Simulation summary

When the band of the O-H stretch of OH bonded to B and Hf (mixed with the O-H stretch of weakly hydrogen-bonded OH bonded to Si; one mode per cell) at the reacting site after the step B-O-H* + HfCl4 → B-O-HfCl3* + HCl (earlier: BCl3 binds at O-H and loses Cl as HCl, then H2O replaces the grafted group's Cl with OH, releasing HCl (twice)) on alpha-cristobalite SiO2 (101) surface carrying 4.9 × 10¹⁴ single silanols/cm² (supercell cross-section 1.6 nm²) is calculated with r2SCAN+rVV10 (remark: such values missed their lab check in r2SCAN+rVV10; the product may have lower forms; rough for a hydrogen-bonded group), the Morse-estimated fundamental ν_01 is 3577 cm-1.